| crystal | functional | remark | energy required to break the bond at T = 0 K [eV] |
|---|---|---|---|
| loss of OH from TaCl₄(OH) to give TaCl₄ in the gas phase | ωB97M-V//ωB97X-D3(BJ) | not checked against measurements | 4.28 |
| gas-phase dissociation Si(allyl)H3 → SiH3 + allyl | B2GP-PLYP-D3(BJ)//ωB97X-D3(BJ) | not checked against measurements | 3.03 |